Q: What does BEEF-vdW give for In2Pb2S3Po2 (P-3m1) ((0001)-plane biaxial strain: +2.4%, cell clamped out of plane)?
A: The energy relative to the unstrained cell is 7.054 meV/atom and the mean in-plane stress, positive in tension is 1.633 GPa.

Task: estimate the rigid-ion Morse (force field) result for magnesium aluminium oxide (Cmcm) (biaxially strained by +1.2% in the (001) plane).
Answer: energy relative to the unstrained cell 3.441 meV/atom and mean in-plane stress, positive in tension 5.285 GPa